| Crystal | Symmetry | Case | Theory | Remark | Result | measured |
|---|---|---|---|---|---|---|
| monoclinic VMoS4 | C2/m, no. 12 | sheet, thickness of 2 layers | rev-vdW-DF2 | - | cleavage energy 0.43 J/m2 | - |
| monoclinic Ir5Fe | Cm, no. 8 | (010) surface plane, slab thickness = 4.1 Å | LDA | doubtful: it includes the strain energy of another functional's geometry | surface energy 3.89 J/m2 | - |
| orthorhombic NiCoMn2Ba2P4 | C222, no. 21 | - | r²SCAN+rVV10 | - | volume 17.8 Å³/atom | - |
| triclinic H4CdCN2OCl2 | P-1, no. 2 | tellurium substituting for chlorine (2-fold site), site fraction 1/8 | r²SCAN+rVV10 | - | computed widest gap near the Fermi level 2.499 eV; computed gap between filled and empty levels 0.841 eV | - |
| monoclinic Mo3W4 | C2/m, no. 12 | - | PBEsol | - | density of states within about 0.2 eV of the Fermi level 0.519 states/eV per atom | - |
| trigonal Ni3PdGeSi | P3m1, no. 156 | (11-20) surface plane, slab thickness = 7.9 Å | r2SCAN | - | density of states within about 0.2 eV of the Fermi level 0.591 states/eV per atom | - |
| orthorhombic Co5MoTi6 | Immm, no. 71 | (001) surface plane, slab thickness = 18.8 Å | PBEsol | - | mean distance to the nearest neighbour 2.499 Å; distance between the film's outermost nuclei 16.84 Å; shortest distance between two atoms 2.352 Å | - |
| alpha-Si3N4 | - | - | r²SCAN+D3(BJ)-ATM | doubtful: it includes the strain energy of another functional's geometry | energy of formation -1.32 eV/atom | formation enthalpy = -828.9 kJ/mol (α) |
| rutile MgF2 | P42/mnm | (001) surface, 13.8 Å film | PET-MAD-S 1.6 (machine-learned potential) | - | surface energy 1.19 J/m2 | - |
| α-GaN | - | tellurium substituting for gallium, site fraction 1/18 | SCAN+rVV10 | - | computed widest gap near the Fermi level 0.966 eV; computed gap between filled and empty levels 0.000 eV | undoped GaN (wurtzite, P63mc): band gap = 3.4 eV (at Γ) |
| Ta5Pt | C2/m | (110) surface, 12.7 Å film | r²SCAN+SOC | - | work function 3.75 eV | - |
| LaRhNiSnAs | P4/nmm | (100) surface, 8.6 Å film | vdW-DF-cx | - | density of states within about 0.2 eV of the Fermi level 0.774 states/eV per atom | - |
| thortveitite-type Sc2Ge2O7 | - | (110) surface plane, slab thickness = 10.3 Å | rigid-ion Morse (force field) | - | surface energy 1.06 J/m2 | - |
| 4Hb-TaS2 | - | niobium substituting for tantalum (site 1 of 2), site fraction 1/12 | PBEsol | - | density of states within about 0.4 eV of the Fermi level 0.531 states/eV per atom | - |
| CrRhAs | P-62m | (10-10) surface, 11.1 Å film | PBEsol | not the ground state | density of states within about 0.2 eV of the Fermi level 0.849 states/eV per atom; spin polarisation near the Fermi level 41.73 %; largest spin moment on one atom 3.315 μB | - |
| Nb8Mn5Fe3 | Pm-3m | - | HSE06 | doubtful: it includes the strain energy of another functional's geometry | energy of mixing from NbMn and NbFe in the Pm-3m structure 36.28 meV/atom | - |
| rhombohedral In2Cd2O5 | R3m, no. 160 | (11-20) surface plane, slab thickness = 5.3 Å | r2SCAN | - | surface energy 1.03 J/m2 | - |
| MnFeNi5Ga | Amm2 | - | r2SCAN | doubtful | shear modulus (Hill average) 67.42 GPa; Young's modulus (Hill average) 179.8 GPa; highest zone-centre vibration of the computed cell 313.6 cm⁻¹; energy of mixing from MnFe6Ga and MnNi6Ga in the P-6m2 structure -11.33 meV/atom; Poisson's ratio (Hill average) 0.333; longitudinal speed of sound in a polycrystal 5.609 km/s | - |
| rhombohedral ordered Mg0.4Cd0.6S0.6Te0.4 | R3m, no. 160 | (11-20) surface plane, slab thickness = 4.3 Å | HSE06 | - | surface energy 0.25 J/m2 | - |
| orthorhombic Al2Cu2Pt3Pd | Fmm2, no. 42 | - | r2SCAN | - | mean distance from Pd to its 12 nearest neighbours 2.701 Å | - |
| trigonal ordered Sn0.6Ge0.4Se2 | P-3m1, no. 164 | neutral selenium monovacancy (site 1 of 5), simulation box of 45 atoms | HSE06 | - | density of states within about 0.4 eV of the Fermi level 0.260 states/eV per atom | - |
| Pd6NiIn5 | Immm | (001) surface, 6.5 Å film | BEEF-vdW | - | density of states within about 0.2 eV of the Fermi level 0.488 states/eV per atom | - |
| hexagonal Pb2KC2O6F | P63/mmc, no. 194 | sheet, 1-layer slab | TASK | - | mean electron mass 1.65 m_e | - |
| monoclinic Ga4Zn5Ca2Sr | C2, no. 5 | - | HSE06 | - | computed band gap 0.00 eV | - |